| Crystal | System | Theory | Remark | Unrelaxed +2 → +1 transition level above the valence band of monolayer WSe₂ [eV] | Ionic relaxation energy in charge state +1 after a vertical transition from charge state +2 [eV] | Unrelaxed +1 → +2 transition level above the valence band of monolayer WSe₂ [eV] | Ionic relaxation energy in charge state +2 after a vertical transition from charge state +1 [eV] | Offset ΔQ of the potential energy minima in the configuration coordinate diagram, +2/+1 [amu^½ Å] |
|---|---|---|---|---|---|---|---|---|
| substitutional W on the Hf site near the interface of amorphous HfO₂ on monolayer WSe₂ | 3.4 Å from interface 1 in a-HfO₂, coordinated by 6 O | HSE06+D3(BJ) | one site in one model; this method missed its lab check; includes rebonding | 1.69 | 1.10 | -0.46 | 1.06 | 17.9 |